DFT results

Formula & Case & Functional & Remark & Result \\
\hline
α-cristobalite SiO2(101) with 4.9 single silanols per nm² & band of the Si-O stretch of OH bonded to Si (mixed with the bend of OH bonded to Si; motion of the slab's own bonds; the lower in wavenumber of 2 such; one mode per cell) at the reacting site after the step Zr-O-H* + HfCl4 → Zr-O-HfCl3* + HCl (earlier: ZrCl4 binds at O-H and loses Cl as HCl, then H2O replaces the grafted group's Cl with OH, releasing HCl (three times)), 1.6 nm² cell & r2SCAN+rVV10 & the product may have lower forms & average length of the stretching bonds 1.627 angstrom; bond-projected interatomic force constant in Cartesian coordinates 26.4 eV/Å²; share of the assigned vibration in the band 45 % \\
pristine Ru(0001) & band of the Si-H stretch of SiH bonded to three Ru (one mode per cell) at the reacting site before the step SiH3* → SiH2* + H* (earlier: SiH4 dissociates at its bond to H), 1.0 nm² cell & r2SCAN+rVV10 & other bonds also changed, which the equation doesn't show & average length of the stretching bonds 1.482 angstrom; bond-projected interatomic force constant in Cartesian coordinates 17.0 eV/Å² \\
Si(100)-(2×1), with one OH and one H on each dimer, and every OH on the same side of the row & band of the Mo-O stretch of O bonded to Mo (one mode per cell) at the reacting site after the step O-H* + O-MoO2Cl* → (O)2MoO2* + HCl (earlier: MoO2Cl2 binds at O-H and loses Cl as HCl), 1.2 nm² cell & PBEsol & the product may have lower forms & average length of the stretching bonds 1.690 angstrom \\